Crystal; Space group; Case; Functional; Remark; Result
gas-phase reaction Nb(NEt2)5 → Nb(NHEt)(NEt2)4 + C2H4; -; -; transition-state theory on ωB97M(2)//PBE0-D3(BJ); not checked against measurements; "log10 of the high-pressure-limit unimolecular rate constant k∞ in s⁻¹ at 200 °C -16.6; log10 of the high-pressure-limit unimolecular rate constant k∞ in s⁻¹ at 300 °C -11.3; log10 of the high-pressure-limit unimolecular rate constant k∞ in s⁻¹ at 400 °C -7.6"
a-In–Ga–Zn–O with cation ratio In:Ga:Zn = 2:1:1; -; "In atom (bonded to 6 O; 2.59 Å from the defect) at interstitial H (charge -1; as a hydroxyl; nearest metals Zn at 2.4 Å, Zn at 2.5 Å, In at 2.6 Å, In at 2.8 Å and In at 3.0 Å)"; r2SCAN meta-GGA; "such values missed their lab check, which had only other elements; a learned potential made the glass; metals trap two of the electrons, and in HSE06 such forms are almost never as stable as charge +1; the sign means little, as η is near 1"; "C_Q (e²qQ/h) of ¹¹⁵In 176 MHz; quadrupolar asymmetry 0.90"
SiMe3(OMe) adsorbed on fluorinated monoclinic HfO2(-111), with 18.3 F per nm²; -; non-dissociative adsorption, θ = 0.76 nm⁻²; RPA@PBEsol//r2SCAN+rVV10; "not checked against measurements; the surface is metastable, as it has a lower form; a bond of the surface opens"; adsorption energy, defined as E(adsorbate/surface) − E(surface) − E(free adsorbate) -1.15 eV
(0001)-oriented wurtzite GaN between short-circuited niobium-terminated NbN(111) electrodes; -; single-domain film of 8 cation layers, rocksalt NbN strained to the film lattice; PBEsol on r2SCAN+rVV10 geometries; "not checked against measurements; an interface reacted; a band edge is near the Fermi level in r2SCAN+rVV10, so carriers may spill into the film"; internal electric field along the film normal (positive along the polarization) -3.0 MV/cm
wurtzite GaN(0001) film sandwiched between two Al(111) electrodes under short-circuit boundary conditions; -; 8 cation planes thick, fcc Al strained to fit the film, single domain; RPBE on r2SCAN+rVV10 geometries; "the same calculation in r2SCAN+rVV10 missed its lab check; an electrode reconstructed; an interface reacted; sensitive to the k-mesh; includes any change in the interface's bonding"; ΔΦ_B for electrons (P away from electrode − P toward electrode) -0.16 eV
gas-phase dissociative ionization e⁻ + GeMe(NH2)2 → Ge(NH2)2⁺ + CH3 + 2 e⁻; -; -; r2SCAN-D4//ωB97X-D3(BJ); not checked against measurements; 0 K thermochemical threshold energy 9.51 eV
α-quartz SiO2; -; vacancy–fluorine defect pair (VSi–FO), charge state -1; r2SCAN meta-GGA; -; "Bader charge of one O atom 3.3 Å from the defect center -1.61 e; Si Bader charge averaged over 2 atoms located 3.6 Å from the center of the defect 3.21 e; Bader charge of one O atom 3.6 Å from the defect center -1.62 e; Bader charge of one Si atom 3.7 Å from the defect center 3.22 e; O Bader charge averaged over 2 atoms located 3.9 Å from the center of the defect -1.60 e; Bader charge of one O atom 4.0 Å from the defect center -1.60 e"
charge-compensated Sr-doped tetragonal ZrO2 (P42/nmc) with Sr on 3.12% of cation sites and vacancies on 1.56% of O sites; -; in-plane cell vectors of the polar phase's (111) plane scaled by -1% biaxial strain, own orientation of lowest energy, one special quasi-random Zr31SrO63 cell; DFT-LDA; not checked against measurements; "pseudocubic lattice parameter, shortest axis 5.041 Å; intermediate pseudocubic lattice parameter 5.042 Å; max(a_pc, b_pc, c_pc) 5.118 Å"
SiC; P6_3mc; Ga_Si at a 90° Si-core Shockley partial on the (0001) basal plane, 4H polytype, Burgers vector 1/3⟨1-100⟩, line along ⟨11-20⟩, glide plane (0001), core structure: glide set, with the double-period reconstruction, one defect per 12.3 Å of line; dielectric-dependent r2SCAN hybrid on r2SCAN geometries; the same calculation in r2SCAN missed its lab check in Si; E_b to the dislocation (q = -1, E_b > 0 attractive) 0.56 eV
amorphous InGaZnO4; -; "O atom (neighbours Ga at 1.88 Å (which has 4 O), In at 2.06 Å (5 O), In at 2.10 Å (5 O); 2.52 Å from the defect) at an O vacancy holding one H (charge -1; as H on metal; the missing O was bonded to 1 In, 1 Ga and 1 Zn; nearest metals In at 1.9 Å, Ga at 2.1 Å, Zn at 2.1 Å, Ga at 2.8 Å and Ga at 3.2 Å)"; LAK on r2SCAN geometries; "such values missed their lab check; a learned potential made the glass; it may ionize in a larger cell; metals trap two of the electrons, and in HSE06 such forms are almost never as stable as charge +1"; "nuclear quadrupole coupling constant C_Q of ¹⁷O 4.60 MHz; quadrupolar asymmetry 0.30"
ion-pair production in the gas phase (e + CrOBr → CrBr⁺ + O⁻ + e); -; -; CCSD(T)//ωB97X-D3(BJ); "not checked against measurements; some of this molecule's thresholds have a large triples correction"; 0 K thermochemical threshold energy 11.92 eV
single Mo adatom on Mo(110), with half a layer of O in threefold hollows (2×1); -; -; RPBE; "the same calculation in r2SCAN+rVV10 missed its lab check on barriers; a lower route may have been missed; a lower site may have been missed; the adatom is metastable, as it's lower once it enters or rearranges the surface; it may sink or react before it hops"; "E_d (hopping, easiest direction) 1.061 eV; hopping barrier in the direction with the second-lowest diffusion barrier 1.227 eV"
MnP-type NiSi polycrystalline interconnect with a 1 nm dielectric liner; -; trench twice as deep as wide, 295 K, diffuse walls, grain length three times the conductor's width; LAK + a Boltzmann-Landauer line model; "not checked against measurements; some of the line model's inputs missed their lab checks; the grain boundaries' resistance may not be converged; the grain boundaries' resistance may depend on the cell"; per-length wire resistance in a 12 nm wide trench 1160 Ω/μm
vacuum-separated Hf0.5Zr0.5O2 (001) slab containing 6 cation planes and constructed from the non-centrosymmetric orthorhombic structure (space group Pca2_1); -; polar axis along c, alternating Hf/Zr layers, uptake of 2 HF per 26 Å² on each face, face polarity labels taken from the as-cut slab; r2SCAN+rVV10; "not checked against measurements; the film left that phase as it relaxed, and what it became depends on the search"; "mean bond distance from F to its 2 nearest-neighbor cations at the surface the polarization points toward 2.15 Å; mean Bader charge of 2-coordinate fluorine at the positively polarised face -0.78 e; mean bond distance from O to its 3 nearest-neighbor cations at the surface the polarization points toward 2.07 Å; mean Bader charge of 3-coordinate oxygen at the positively polarised face -1.29 e; average cation–OH bond length for 2-fold coordinated OH on the positive polar surface 2.15 Å; ⟨q_Bader⟩ for OH coordinated by 2 cations on the positive polar face -0.65 e"
amorphous form of HfF4; -; reaction Hf* + 4 F* + 3 Sn(acac)2(g) → Hf vacancy + HfF(acac)3(g) + 3 SnF(acac)(g) at a top Hf atom (originally bonded to 6 F), in-plane supercell area: 1.39 nm2; r2SCAN+rVV10; "this method missed its lab check on which materials etch; one site of one small amorphous model"; ΔE_overall per atom removed 2.00 eV
amorphous Ga2O3; -; O atom (bonded to 3 Ga at 1.87 to 1.95 Å), defect-free, quenched sample 4; r2SCAN with semicore states; "such values missed their lab check; a learned potential made the glass"; nuclear quadrupole coupling constant C_Q of ¹⁷O 5.92 MHz
surface dissociation step HN(CH3)2* + * → N(CH3)2* + H* on Al/Sc-terminated Al3Sc(111); -; -; rev-vdW-DF2; not checked against measurements; ΔE_r (each adsorbed species calculated separately) -0.07 eV
gas-phase reaction Ta(vinyl)F4 → TaHF4 + C2H2; -; -; transition-state theory on r2SCAN-D4//PBE0-D3(BJ); "not checked against measurements; the saddle lies below the separated products"; "log10 of the high-pressure-limit unimolecular rate constant k∞ in s⁻¹ at 200 °C -9.6; log10 of the high-pressure-limit unimolecular rate constant k∞ in s⁻¹ at 300 °C -5.6; log10 of the high-pressure-limit unimolecular rate constant k∞ in s⁻¹ at 400 °C -2.7"
reaction Ir(cod)(Cp)* + O* → Ir(Cp)* + cyclo[CH(O)CH2CH2CHCHCH2CH2CH]* on Ir(211); -; cod: 1,5-cyclooctadiene; harmonic transition-state theory on r2SCAN+rVV10//rev-vdW-DF2; "the same calculation in rev-vdW-DF2 missed its lab check on barriers; a much lower path may exist; only an estimate, as no saddle converged"; "log10 of the forward rate constant in site⁻¹ s⁻¹ at 200 °C and unit coverages -46.8; log10 of the forward rate constant in site⁻¹ s⁻¹ at 300 °C and unit coverages -36.4; log10 of the forward rate constant in site⁻¹ s⁻¹ at 400 °C and unit coverages -29.1; lg(k_rev/s⁻¹) at 300 °C, site-normalised, unit coverages -60.5"
[Ru(C2H6O7P2)(H2O)4]⁺ cation in water; -; "octahedral, doublet, ligand bound by 2 phosphoryl O, protonated at alcohol O and phosphoryl O ×2; ligand, in any protonation state: 1-hydroxyethane-1,1-diphosphonate"; B3LYP-D4/C-PCM with no outer waters; -; highest harmonic vibrational frequency 3786 cm⁻¹
gaseous SrBr2; -; -; PBE0-D3(BJ); -; "d_Sr-Br (central atom-ligand bond) 2.753 Å; IAO partial charge of the central Sr atom 1.82 e; Bader charge of the central Sr atom 1.63 e"
α-Al2O3; R-3c; bromine at the oxygen position (BrO), total magnetic moment 1 μB for q = +2 and 0 μB for q = +1, metastable configuration at q = +1; HSE06 hybrid DFT; one charge is never the lowest (negative U); "(1+/2+) thermodynamic transition level above the valence band edge 1.04 eV; (1+/2+) thermodynamic transition level below the conduction band edge 7.07 eV"
Si; -; substitutional rhodium (RhSi), most stable configuration of each charge state; DD-r2SCAN; the spin is unsure; "lowest of the three principal elastic dipole components, charge -1, Fermi level pinned to the VBM (positive = lattice dilation) -9.5 eV; intermediate principal value of the elastic dipole tensor (positive = expansive) for charge state -1, Fermi level at the VBM -8.1 eV; maximum principal elastic dipole, charge -1, E_F − E_VBM = 0 (positive for expansion) 7.7 eV"
a-In–Ga–Zn–O with cation ratio In:Ga:Zn = 3:1:1; -; "O atom (bonded to 2 In and 1 Zn; 3.27 Å from the defect) at an O vacancy holding one H (charge +1; as H on metal; the missing O was bonded to 2 In and 1 Zn; nearest metals In at 1.9 Å, In at 2.2 Å, Zn at 3.0 Å, Ga at 3.2 Å and In at 3.7 Å)"; HSE06 on r2SCAN geometries; "such values missed their lab check; a learned potential made the glass; includes a lasting rearrangement of the glass"; nuclear quadrupole coupling constant C_Q of ¹⁷O 5.31 MHz
H-covered Ru(0001) (θ = 1 ML, fcc sites); -; Cl atom (bonded to Ru of the surface) of reacted Cl2 (split into 2 × Cl (on Ru)), at a coverage of 0.99/nm²; PBEsol ΔSCF on r2SCAN+rVV10 geometries; "not checked against measurements; other products may be lower"; change in Cl 2p3/2 binding energy from that of Cl bonded to Cl in Cl2 vapour, after adding the surface's pre-adsorption work function -6.21 eV
gaseous RuF4; -; name: ruthenium tetrafluoride; r2SCAN-D4//ωB97X-D3(BJ); "not checked against measurements; a ground state's spin is unsure"; adiabatic ionization energy 11.40 eV
the reaction H2* → 2 H* on Co/Si-terminated CoSi2(110); -; -; rev-vdW-DF2; this method missed its lab check; "barrier height from the adsorbed reactant to the transition state 0.21 eV; transition-state energy referenced to the vapor-phase reactant -0.18 eV"
reaction Rh(cod)(Cp)* + O* → Rh(cyclo[CCHCHCHCH])(cod)* + OH* on Rh(211); -; cod: 1,5-cyclooctadiene; r2SCAN+rVV10//rev-vdW-DF2; "the same calculation in rev-vdW-DF2 missed its lab check; the slab's lower magnetic state isn't used"; reaction barrier referenced to the separately adsorbed reactants 1.26 eV
the gas-phase reaction RuCpEt(CO)2 → RuEt(CO)2 + Cp; -; -; a collision-limit estimate on r2SCAN-D4//PBE0-D3(BJ); not checked against measurements; "upper-bound log10 k(p→∞) at 200 °C, with k in s⁻¹ -18.7; upper-bound log10 k(p→∞) at 300 °C, with k in s⁻¹ -11.8; upper-bound log10 k(p→∞) at 400 °C, with k in s⁻¹ -7.0"
ordinary Si-Si bond close to the interface of SiO2 with Si0.75Ge0.25(001) coherently strained to Si; -; 1.6 Å into Si0.75Ge0.25 from interface no. 1, site having 1 O and 3 Si atoms as bonding partners; TASK; "one site in one model; shallow levels aren't counted"; charge state stable throughout the band gap of Si0.75Ge0.25 0.00 e
amorphous Ta2O5 film surface with an areal OH density of 4.7/nm²; -; reaction O-H* + RuO4 → O-RuO3(OH)*, 1.27 nm² periodic slab model; r2SCAN+rVV10; "this method missed its lab check on barriers; a lower path may exist; one patch of a glass that a learned potential made; the slab has a lower form"; "activation barrier from the adsorbed state 1.48 eV; transition-state energy relative to the separated reactants 0.72 eV"
zircon-type HfSiO4; -; titanium at the silicon position (TiSi); HSE06 hybrid DFT; this method missed its lab check on levels; "zero-phonon line for hole capture in charge state -1 5.59 eV; lattice relaxation energy for hole capture by the -1 charge state 1.16 eV; mean phonon energy ħω for hole capture at q = -1 93 meV; lower bound on the Huang–Rhys factor S for hole capture in charge state -1 12.5; classical activation energy for non-radiative capture of a hole by the defect with charge -1 4.19 eV; peak emission energy E_em for hole capture at charge -1 (if radiative) 4.42 eV"